Calculated properties

r2SCAN+rVV10 run on fluorinated wurtzite ZnO(0001), with 5.6 bridging F per nm², etch step *ZnF2 + *O + HF(g) + H2O(g) → *ZnF2-F + *O-H + H2O(g), where F is shared with Zn and Zn (HF splitting its H-F bond over ZnF2 and O, with H2O as the proton's relay), in-plane supercell area: 1.08 nm2 (remark: the polar slab has an unscreened field) finished: net Bader charge on the reacting Zn atom at the saddle point = 1.41 e, net Bader charge on the reacting F atom at the saddle point = -0.78 e
r2SCAN run on initially bare Si(111), with adatoms and rest atoms (2×2), then modified (added H: 1.3 per nm²), recoil ejection of SiH from the surface, entire SiH fragment knocked perpendicularly away from the surface, initially held by 3 Si–Si bonds with its Si atom 1.49 Å lower than the highest atom, lateral cell area 1.54 nm², 0 K (remark: on a coarse k-mesh that may miss the band edges) finished: computed bandgap (Eg) of the slab model before recoil momentum is imparted = 0.09 eV
RPBE//rev-vdW-DF2 run on AlH(CH3) adsorbed on Al/Sc-terminated Al3Sc(111) precovered with 2.5 (MeCp) per nm², periodic surface cell of 2.03 square nanometres (remark: the same calculation in rev-vdW-DF2 missed its lab check on clean surfaces; the surface itself rearranges; an adsorbed state may be short-lived; may include a further rebuilding of the surface; the clean surface's cell may differ in width) finished: change in adsorbate binding energy from the clean surface (positive = weakened, negative = strengthened) = 0.56 eV
HSE06 on r2SCAN geometries run on amorphous Ga-Zn-O with Ga:Zn = 1:1, O atom (bonded to 2 Ga and 1 Zn at 1.87 to 1.97 Å), pristine, quenched model 5 (remark: such values missed their lab check; a learned potential made the glass) finished: NQCC C_Q for ¹⁷O = 5.56 MHz
rev-vdW-DF2//r2SCAN+rVV10 run on (001) facet of SnF4, reaction Sn(dmae)2* + F* + Hdmae(g) → Sn(dmae)3* + HF(g) (dmae = 2-dimethylaminoethoxide) at a top Sn atom (originally bonded to 6 F), in-plane supercell area: 1.65 nm2 (remark: not checked against measurements; a state may be metastable; crowded by its periodic images) finished: reaction energy of the ligand's uptake = -0.57 eV
HISS + transition-state theory with a kT/h prefactor run on interfacial Si dangling bond (O₂Si back-bonds) at the Si(111)/SiO2 interface, 1.4 Å into the amorphous SiO2 from interface 1, total charge 0, reaction: Si• + HCl → Si-Cl + H (remark: one path at one site in one model; the released atom ends up bonded, not free; an end point may not be fully relaxed; more than one step, with one saddle converged; not checked against measurements) finished: log10 of the ZPE-corrected reverse rate constant in s⁻¹ at 125 °C = -6.5, log10 of the ZPE-corrected reverse rate constant in s⁻¹ at 400 °C = 1.7
r2SCAN+rVV10 run on hydroxylated monoclinic HfO2(-111), with 2.3 terminal OH and 2.3 bridging OH per nm², N atom (bonded to 2 C and Sn, and to Hf of the surface; one of 2 alike) of intact adsorbed Sn(NMe2)4, coverage 0.76 per nm² (remark: at best metastable, as a reacted form is lower) finished: min. N-C bond distance = 1.47 Å, d_max(N–C) = 1.48 Å, length of the N–Sn bond = 2.15 Å, r(N_ads–Hf_surf) = 2.48 Å, Δz above the uppermost heavy atom of the adsorbate-free surface = 0.7 Å
optB88-vdW//rev-vdW-DF2 run on the reaction SiHCl3* → SiHCl2* + Cl* on Si-terminated IrSi(011) (axes b < a < c) precovered with 19.1 Ir per nm², 1.57 nm² cell (remark: the same calculation in rev-vdW-DF2 missed its lab check on clean surfaces' barriers; the surface itself rearranges; it may split as it lands; the saddle is mainly another motion than the bond's breaking) finished: activation energy (Ea) relative to the adsorbed reactant state = 0.27 eV
rev-vdW-DF2//r2SCAN+rVV10 run on β-PbF2 (111) facet, ligand transfer F* + SiCl2(CH3)2 → Cl* + SiFCl(CH3)2, which hands Cl to a top Pb atom (originally bonded to 7 F), in-plane supercell area: 1.35 nm2 (remark: not checked against measurements) finished: reactant adsorption energy before reaction (negative means binding) = -0.41 eV
HSE06 ΔSCF on r2SCAN+rVV10 geometries run on bare (10-10) face of GaN, C atom (bonded to H and 2 C; C-C 1.38 to 1.41 Å) of intact adsorbed Pt(MeCp)Me3, areal coverage of 1.01 per square nanometer (remark: not checked against measurements; partly dissociated, with a bond stretched by over 18%; at best metastable, as a reacted form is lower) finished: core-level C 1s binding-energy shift (relative to C bonded to H, 2 C and Pt in gaseous Pt(MeCp)Me3, 1.42, 1.43 and 2.33 Å from its heavy neighbours) = -1.05 eV
HSE06 on r2SCAN geometries run on 4H-SiC (P63mc) with Ti on 2.78% of the Si sites (1.3×10²¹ cm⁻³), periodic array of neutral dopants, site beside 4 C (quasi-cubic), at the undoped r2SCAN lattice, site symmetry 3m, no spin-orbit coupling (remark: not checked against measurements; another form is close in energy, and other methods may prefer it) finished: free-carrier-to-dopant ratio n_free/N_dop (carriers in host bands) = 0.00
HSE06 run on zircon (O4SiZr), P_Si, charge 0, spin 1/2, about Cs symmetry, nucleus: O with 1 Si at 1.63 Å and 2 Zr at 2.09 to 2.33 Å, 2.33 Å from the atom with the most spin (remark: this charge is never the stable one) finished: isotropic part of the ¹⁷O hyperfine tensor = 1.39 MHz, anisotropic part b of the ¹⁷O hyperfine interaction (A∥ = a_iso + 2b) = -0.65 MHz, oxygen-17 quadrupole coupling constant (QCC) = -3.12 MHz, EFG asymmetry parameter η = 0.61, net spin within the atom's Voronoi cell = 0.010 electrons